Within a learned potential, on a structure that the potential relaxed and DFT didn't, lithium gold oxide (LiAuO2) (C2/m) is found to have a MLIP-relaxed volume (no DFT relaxation) of 10.99 A^3/atom, an energy of formation ΔEf from a machine-learned interatomic potential at the geometry optimized with that potential rather than DFT of -0.932 eV/atom and a MLP-predicted formation energy with respect to competing phases for a structure relaxed by the MLP only, without DFT of 77 meV per atom.